First-principles data

| Crystal | Symmetry | Case | Method | Remark | Result |
|---|---|---|---|---|---|
| monoclinic Mn3AsCl2Br | Pm | -0.5% biaxial strain in the (010) plane | HSE06 | - | largest on-site spin moment 4.545 μB |
| RbCuMnTe2 | I-4m2 | +2.4% uniaxial strain along [001], other dimensions held | mBJ | - | largest on-site spin moment 4.163 μB |
| rhombohedral CuLaF6 | R-3m | on the lattice of AcCuF6 | PBEsol | - | largest on-site spin moment 1.058 μB |
| rhombohedral PtNiF6 | R-3 | - | HISS | - | largest on-site spin moment 1.806 μB |
| MgFe2TaO6 | R3 | - | r2SCAN | not the ground state | largest on-site spin moment 3.986 μB |
| V2OH2F2 | C2/c | +3.6% shear strain between [010] and [001] | PBEsol | - | largest on-site spin moment 1.483 μB; total energy per atom referenced to zero strain 2.500 meV atom⁻¹; shear stress τ 2.082 GPa |
| Ca2Ti2As2OCl2 | I4/mmm | - | HSE06 | - | largest on-site spin moment 0.828 μB |
| MgMn2O3 | C2/m | - | PBEsol | - | largest on-site spin moment 4.351 μB |